First-principles data

When the δ-Ni<sub>2</sub>Si(101)/orthorhombic BaI<sub>2</sub>(001) interface is calculated with r2SCAN+rVV10 with HSE06 band edges (remark: this method failed a lab check: a barrier's change between two metals on one substrate), the electron barrier is 1.59 eV and the hole barrier is 2.30 eV. We ran r2SCAN+rVV10 on the tetragonal VNi<sub>3</sub>(101)/hexagonal MoS<sub>2</sub>(0001) interface and found that its shortest distance across is 2.04 Å and its interface dipole is -0.141 eV.